Calculated properties

1. Ag2ZnSiO4 in Pc: HSE06 calculated direct band gap 2.34 eV